Compound, Space group, Case, Method, Remark, ⟨vF⟩ [10⁵ m/s]
Cu2In, "P-3m1, no. 164", at the lattice parameters of AgCu2, LAK, doubtful, 9.648